compound  space group  case  theory  remark  result
S1 Se3 Te1 Zn5  No. 160  arsenic on the sulfur site (As_S), 1 in 4  r2SCAN+D4  -  theoretical largest E_g near the Fermi energy 1.222 eV; theoretical E_LUMO − E_HOMO 0.000 eV
Zr5Sb3S  P-31m  neutral S vacancy, 54-atom cell, from the pure elements  r2SCAN+rVV10  -  formation energy E_f 2.5 eV
Cd3 S1 Se1 Te1  No. 186  -  Stillinger-Weber (force field)  -  lowest Γ-point phonon frequency excluding acoustic modes (imaginary reported as negative) 31.17 cm-1
Ru-Co-Cu-Al compound RuCoCuAl  No. 216  -  PBEsol+DMFT  -  largest lasting magnetic moment of any d shell in the paramagnetic regime 0.627 Bohr magnetons; maximum instantaneous local moment of a d shell 1.514 Bohr magnetons; quasiparticle mass enhancement 1.660
Ir-Rh compound Ir5Rh  No. 38  silver on the rhodium site (Ag_Rh), 1 in 6  r2SCAN  -  a-axis lattice constant 4.418 Å; lattice constant b 2.732 Å; unit-cell edge length c 14.17 Å; average distance from the dopant site to its 12 nearest neighbors 2.755 Å; ΔV_atom/V_atom 0.542 %
HfZr4CN4  Imm2  (010) surface, 4.6 Å film  r2SCAN  -  surface energy γ 1.7 J m-2
MgGeAs2  I-42d  Ga substituting for Ge, 1 in 8  r2SCAN+D3(BJ)  doubtful: it includes the strain energy of another functional's geometry  substitution energy E_sub 0.2 eV
Sc4CS3  I4/mmm  -  HSE06  -  elastic modulus C33 224.7 GPa; elastic modulus C44 67.11 GPa; Poisson's ratio (Voigt–Reuss–Hill average) 0.205; longitudinal acoustic velocity (polycrystalline average) 7.851 km/s; transverse elastic wave velocity in the polycrystal 4.784 km/s; Debye temperature derived from elastic moduli 618.8 K
C3 Hf1 N3 Nb5  No. 156  neutral carbon vacancy defect (Vac_C) (site 3 of 3), 48-atom cell, from the pure elements  vdW-DF3-opt1  doubtful: it includes the strain energy of another functional's geometry  formation energy E_f 1.2 eV
iridium germanide (IrGe2)  No. 225  neutral germanium vacancy defect (Vac_Ge), 24-atom cell  HSEsol  -  D(E) averaged from about 0.4 eV below to about 0.4 eV above E_F 0.409 states/eV per atom
Mg-Y-Bi compound Mg5Y6Bi  No. 71  neutral bismuth on the magnesium site (Bi_Mg) (site 1 of 3), 24-atom cell, from the pure elements  r2SCAN  -  formation energy E_f -1.5 eV
Zr2Ta2AlC3  P3m1  Ge substituting for C (site 4 of 6), 1 in 24  optPBE-vdW  -  substitution energy E_sub 4.0 eV
RhAl8  I4/mmm  (001) surface, 7.9 Å film  HSE06  doubtful: it includes the strain energy of another functional's geometry  surface energy γ 1.1 J m-2
Ba1 Li2 S1 Se3 Si1  No. 8  -  PBEsol  -  theoretical largest E_g near the Fermi energy 1.936 eV; theoretical E_LUMO − E_HOMO 1.936 eV
hafnium niobium titanium carbide (Hf2Nb2Ti3C7)  No. 166  zirconium on the hafnium site (Zr_Hf), 16.7% Zr  PBEsol  -  D(E) averaged from about 0.4 eV below to about 0.4 eV above E_F 0.230 states/eV per atom
Mn-Co compound MnCo5  No. 123  (1 0 1)-oriented surface, 11.9 Å film  HSE06  doubtful: it includes the strain energy of another functional's geometry  surface energy γ 2.1 J m-2